transition state of the gas-phase ligand exchange Mo((CH3)3CN)2Cl2 + SiH3N(CH3)2 → Mo((CH3)3CN)2(N(CH3)2)Cl + SiH3Cl, on the S = 0 spin surface
functional: ωB97X-D3(BJ)
Si-Cl distance (forming bond): 2.06 Å
Si-Cl Mayer bond order (forming bond): 1.08

gas-phase protonolysis TS for SiH2Cl2 + CH3CH2OH → SiH2ClOCH2CH3 + HCl, on the S = 0 spin surface
functional: ωB97X-D3(BJ)
Si-Cl distance (breaking bond): 2.62 Å
Si-Cl Mayer bond order (breaking bond): 0.46
H-O distance (breaking bond): 1.08 Å
H-O Mayer bond order (breaking bond): 0.62
Si-O distance (forming bond): 1.76 Å
Si-O Mayer bond order (forming bond): 0.80

transition state for the gas-phase ligand-exchange reaction CoCl2 + SiH2Cl2 → CoHCl + SiHCl3, quartet state
functional: ωB97X-D3(BJ)
Si-Cl distance (forming bond): 2.34 Å
Si-Cl Mayer bond order (forming bond): 0.66

pre-reactive complex for the silylation reaction InCl3 + Si2Cl6 → In(SiCl3)Cl2 + SiCl4 in the gas phase, spin singlet
functional: ωB97X-D3(BJ)
Si-Cl distance (bond that the reaction forms): 3.65 Å
Si-Cl Mayer bond order (bond that the reaction forms): 0.03

the gas-phase protolysis SiHCl2CH3 + HCl → SiHCl3 + CH4
functional: ωB97X-D3(BJ)
Si-Cl distance (new bond in the first product): 2.03 Å
Si-Cl Mayer bond order (new bond in the first product): 1.22
Hirshfeld charge on the Si in the first product: 0.35 e
H-C distance (new bond in the second product): 1.10 Å
H-C Mayer bond order (new bond in the second product): 1.00

transition state for the gas-phase ligand-exchange reaction GeCl4 + SiF4 → GeCl3F + SiClF3, on the S = 0 spin surface
functional: ωB97X-D3(BJ)
Si-Cl distance (forming bond): 2.16 Å
Si-Cl Mayer bond order (forming bond): 0.85

the intermediate in the aqueous cleavage of the Si-Cl bond of Si(SiH3)3-Cl (a cluster model of silicon after a halogen's etch) by HF2⁻, 3 further explicit waters, etchant at 1 mol/L, associative path; at this point: adduct
functional: B3LYP-D4/C-PCM
Si-Cl distance (bond to the leaving group): 2.722 Å
Si-F distance (new bond): 1.730 Å
angle between the new bond and the bond to the leaving group: 180 degrees